Computed values

KBeP (space group P-6m2) was studied in PET-MAD-S 1.6 (machine-learned potential), where its bulk modulus K equals 50 GPa.
Within HSE, V8SiGe3 (space group P422) is found to have an electronic DOS in a window of about ±0.4 eV centered on the Fermi energy of 0.485 states/eV per atom, a shear modulus (VRH average) of 88.62 GPa, a VRH-averaged elastic modulus E of 231.0 GPa, an elastic stiffness c11 of 292.0 GPa, an elastic stiffness c12 of 187.9 GPa and an elastic stiffness c13 of 111.4 GPa.
Within GGA-PBEsol, In₃Ga₂P₅ (space group Imm2, orthorhombic) is found to have a lowest ω_opt(Γ) (< 0 if imaginary) of 58.98 1/cm.
TlInCd₂F₄Cl₂ (space group I4mm, tetragonal) was studied in GW (G0W0 from HSE06), where its calculated minimum direct energy gap equals 4.879 eV.
GaBP₂ (space group P-4m2, tetragonal) (at p = 4 GPa) was studied in GW (G0W0 from r²SCAN), where its calculated minimum direct energy gap equals 1.543 eV.
K₄Cu₄SeS₃ (space group Imm2, orthorhombic) (+1.2% biaxial strain parallel to (010)) was studied in DD-RSH-CAM, where its calculated band gap Eg equals 2.09 eV.
antiperovskite La₃InO was studied in WC, where its enthalpy of formation equals -1.48 eV per atom.
Cu3AsSe4 (space group I-42m) (+0.8% uniaxial strain along [001]) was studied in r²SCAN, where its electronic DOS in a window of about ±0.2 eV centered on the Fermi energy equals 0.263 states/eV per atom.
Within r²SCAN, Ti₂ZnGa (space group I4/mmm, tetragonal) (with the lattice vectors of Ti₂ZnSn) is found to have an in-plane ρλ product of 8.973 10⁻¹⁶ Ω m² and an out-of-plane (c-axis) ρλ product of 14.17 10⁻¹⁶ Ω m².
Mg₂Nb₂O₇ (space group C2/m, monoclinic) was studied in HSE, where its enthalpy of formation equals -2.80 eV per atom.
orthorhombic chromium monoboride (sheared by +3.6% between the [100] and [010] axes) was studied in HSE, where its electronic DOS in a window of about ±0.2 eV centered on the Fermi energy equals 0.412 states/eV per atom, its avg. Fermi velocity vF equals 4.957 10⁵ m/s, its energy relative to the unstrained structure equals 8.156 meV atom⁻¹ and its tangential stress equals 9.069 GPa.
Within DFT-LDA, Ag₂TlBSe₄ (space group I-4, tetragonal) is found to have a lowest ω_opt(Γ) (< 0 if imaginary) of 21.67 1/cm.
Within r²SCAN, AuIn₃Sb₂Te₂ (space group P-4m2, tetragonal) is found to have a lowest ω_opt(Γ) (< 0 if imaginary) of 17.93 1/cm.
Cu2ZnSnSe3Te (space group Cm) (+2.4% biaxial strain in the (001) plane, other dimensions held) was studied in GGA-PBEsol, where its lowest ω_opt(Γ) (< 0 if imaginary) equals 58.05 1/cm.
MgNbVO2F8 (space group Cm) (+3.6% uniaxial strain along [100]) was studied in r²SCAN+rVV10, where its V/N equals 14.8 Å^3/atom.
Within GGA-PBEsol, TiWC (space group Cm) (remark: without LO-TO splitting) is found to have a highest Γ-point phonon frequency of 766 1/cm.
Within B3PW91, Cs₂PdH₄ (space group P4₂/mnm, tetragonal) is found to have a calculated band gap Eg of 4.63 eV.
Within GGA-PBEsol, BaCd₂AgGe (space group I4mm, tetragonal) is found to have an electronic DOS in a window of about ±0.2 eV centered on the Fermi energy of 0.367 states/eV per atom, a shear modulus (VRH average) of 27.09 GPa, a VRH-averaged elastic modulus E of 69.98 GPa, an elastic stiffness c11 of 99.29 GPa, an elastic stiffness c12 of 19.43 GPa and an elastic stiffness c13 of 44.82 GPa.
BaSrH₃Cl (space group C2/m, monoclinic) was studied in GLLB-SC (remark: doubtful), where its conduction-band effective mass equals 0.63 m0.
Al5C3N (space group P63mc) (+3% biaxial strain in the (10-10) plane, other dimensions held) was studied in GGA-PBEsol, where its energy relative to the unstrained structure equals 24.60 meV atom⁻¹ and its half-trace of the in-plane stress tensor (compression negative) equals 10.88 GPa.
Within AM05, LaCu₂Zn₂ (space group I4/mmm, tetragonal) (+3% biaxial strain parallel to (110)) is found to have a V/N of 17.9 Å^3/atom.
Ti₂TaMo₃ (space group Cmmm, orthorhombic) was studied in HSE, where its V/N equals 15.9 Å^3/atom.
Mg6LaZr (space group P4/mmm) was studied in r²SCAN, where its mass density equals 3.241 g/cm³, its mean distance to the closest neighbouring atom equals 3.107 angstrom, its unit-cell edge length a equals 5.170 angstrom, its lattice constant c equals 7.205 angstrom and its average of the 8 shortest interatomic distances from the Zr site equals 3.060 angstrom.
cuprite dicopper oxide (uniaxial [110] strain of -3%) was studied in HSE, where its calculated minimum direct energy gap equals 2.008 eV. When unstrained Cu2O (cuprite, Pn-3m) is measured, the band gap is 2.17 eV.